* CaCdC₂O₆ (space group R3̄, No. 148), using the CaMgC₂O₆ cell parameters: evGW0@r2SCAN calculated band gap 7.3 eV
* CuZnO₂ (space group P3m1, No. 156): PBEsol+DMFT calculated band gap 2.8 eV
* NbZrSe₂Te₂ (space group Cm, No. 8): HSE06+D3(BJ) calculated band gap 0.0 eV
* LaHI₂ (space group R3m, No. 160): HSE06+D3(BJ) calculated band gap 3.9 eV